DFT results

[DFT (r2SCAN)] NaCa2IO6 in P21/c: percent change in lattice parameter a per 1% change in volume = 0.30, Δb/b (%) per 1% ΔV/V = 0.28, Δc/c (%) per 1% ΔV/V = 0.40
[DFT (r2SCAN)] MgZnSnF6 in P312: square of the largest thickness-shear coupling factor k = 4.1 %, highest transverse thin-film piezoelectric coefficient e31,f = 0.69 C/m2, maximum harvesting FOM (e31,f)²/(ε_0ε_r) = 2.5 GPa
[r2SCAN+rVV10] RhSeF in C2/m, at 300 K: κL along a in a single 100 nm grain = 4.1 W/(m K), intragranular κ_lat along the b axis (grain size 100 nm) = 20 W/(m K), phonon thermal conductivity in the c direction inside one 100 nm grain = 10 W/(m K)
[DFT (r2SCAN)] orthorhombic Al1 Bi3 O6 in No. 36: atomic volume = 15.0 Å3/atom
[DFT (r2SCAN)] tetragonal Eu1 Li1 O8 S2 in No. 118: total magnetic moment per atom = 0.50 Bohr magnetons per atom
[DFT (r2SCAN)] orthorhombic Ca1 Mo1 O8 Pa2 in No. 65 (remark: has imaginary modes): wavenumber of the most imaginary phonon mode = -37 1/cm, frequency of the highest phonon mode = 733 1/cm
[PBEsol+U] tetragonal Eu1 Ge4 In2 Ir4 in No. 121: electronic part of the relative permittivity (εel) = 22.4, ε0 − ε∞ = 16.0, refractive index n = 4.73, birefringence magnitude = 0.439, sub-bandgap reflectance = 0.424, electronic dipole polarizability = 43.6 Å³ per formula unit
[r2SCAN and r2SCAN+rVV10] CIPS (CuInP2S6) in Cc (remark: signs depend on the cell's orientation): electrooptic constant r13 = -0.27 pm/V, electrooptic constant r21 = -0.18 pm/V, electrooptic constant r11 = 0.12 pm/V, electrooptic constant r62 = -0.11 pm/V
[DFT (r2SCAN)] double perovskite strontium yttrium niobate: ⟨ε_static⟩ = 29.8, average polar phonon energy = 72 meV, mean phonon energy = 37 meV; vs measured: static permittivity 32 (ceramic, microwave frequency)
[r2SCAN+SOC] tetragonal F7 Rb3 Si1 in No. 127, electrons: absolute Seebeck coefficient S(T = 300 K) at doping level N = 1e+18 cm⁻³ = -404 μV/K, absolute Seebeck coefficient S(T = 300 K) at doping level N = 1e+19 cm⁻³ = -212 μV/K, absolute Seebeck coefficient S(T = 300 K) at doping level N = 1e+20 cm⁻³ = -67 μV/K
[r2SCAN+SOC] triclinic LiH2C5O4 in No. 2, holes (remark: The holes are so heavy that they may hop rather than move in bands, which the calculation assumes): absolute Seebeck coefficient S(T = 900 K) at doping level N = 1e+18 cm⁻³ = 790 μV/K, absolute Seebeck coefficient S(T = 900 K) at doping level N = 1e+19 cm⁻³ = 592 μV/K, absolute Seebeck coefficient S(T = 900 K) at doping level N = 1e+20 cm⁻³ = 393 μV/K, absolute Seebeck coefficient S(T = 900 K) at doping level N = 1e+21 cm⁻³ = 192 μV/K
[DFT (r2SCAN)] Zn2GaO2N in Cmc21, at 300 K: cutoff frequency for 50% of the phonon heat transport in 100 nm grains = 98 1/cm, cutoff frequency for 90% of the phonon heat transport in 100 nm grains = 191 1/cm
[r2SCAN+rVV10] CsNaSe in P4/nmm, at 300 K: lattice thermal conductivity (κl) along [100] = 1.6 W/(m K), κph ∥ b = 1.6 W/(m K), κL along c = 1.0 W/(m K)
[DFT (r2SCAN)] monoclinic O2 Pb2 Se1 Sr1 in No. 11, 600 K: median free path ℓ of the phonons that carry heat = 2.8 nm, median heat-carrier speed = 1.6 km s⁻¹, median heat-carrier lifetime = 2.8 ps
[DFT (r2SCAN)] monoclinic Be1 Mg1 S2 in No. 8: hole–LO-phonon Fröhlich coupling αh = 1.52, binding energy E_pol of a hole polaron = 97 meV, hole effective mass including the polaron correction = 1.4 m0, average LO phonon energy = 62 meV
[r2SCAN and r2SCAN+rVV10] tetragonal Ba4 K1 O1 Sb3 in No. 140: maximum polar-mode LO frequency ωLO = 326 1/cm
[HSE06+SOC] tetragonal Ag1 F4 Y1 in No. 123, electrons: absolute Seebeck coefficient S(T = 300 K) at doping level N = 1e+18 cm⁻³ = -422 μV/K, absolute Seebeck coefficient S(T = 300 K) at doping level N = 1e+19 cm⁻³ = -230 μV/K, absolute Seebeck coefficient S(T = 300 K) at doping level N = 1e+20 cm⁻³ = -78 μV/K
[r2SCAN+SOC] tetragonal tungsten trioxide in No. 130 (remark: The undoped crystal's own electrons and holes change the coefficient by 10 μV/K or more up to 10¹⁸ per cm³ at 900 K, and the second set's often at heavier doping and lower temperature too. Those values hang on the gap, and on giving electrons and holes the same relaxation time. r2SCAN usually makes a gap too narrow. HSE06 gives these bands a gap of 2.33 eV): Seebeck tensor component Saa at 900 K without doping = -748 μV/K, intrinsic c-axis thermopower at 900 K = 1131 μV/K
[r2SCAN+U] monoclinic Co2 O4 Sr1 in No. 11, 600 K: κL along a in a single 100 nm grain = 12 W/(m K), intragranular κ_lat along the b axis (grain size 100 nm) = 7.7 W/(m K), phonon thermal conductivity in the c direction inside one 100 nm grain = 3.4 W/(m K)
[DFT (r2SCAN)] monoclinic Al1 F1 O4 S1 in No. 15, 600 K: lattice thermal conductivity (κl) along [100] = 3.4 W/(m K), κph ∥ b = 3.2 W/(m K), κL along c = 4.0 W/(m K)
[r2SCAN+rVV10] monoclinic indium(III) chloride (InCl3) in No. 12: calculated VBM–CBM gap = 4.09 eV
[DFT (r2SCAN)] orthorhombic H12 Li4 N6 Zn1 in No. 20: one-dimensional rms displacement of Li atoms at 298 K = 0.137 Å, one-dimensional rms displacement of Zn atoms at 298 K = 0.126 Å, one-dimensional rms displacement of N atoms at 298 K = 0.129 Å, one-dimensional rms displacement of H atoms at 298 K = 0.212 Å
[DFT (r2SCAN)] orthorhombic N3 V1 Zn2 in No. 36: one-dimensional rms displacement of Zn atoms at 298 K = 0.080 Å, one-dimensional rms displacement of V atoms at 298 K = 0.060 Å, one-dimensional rms displacement of N atoms at 298 K = 0.074 Å
[DFT (r2SCAN)] Fe2Al3Si in Fd-3m: average on-site IFC (Fe) = 190 N/m, average on-site IFC (Al) = 128 N/m, average on-site IFC (Si) = 175 N/m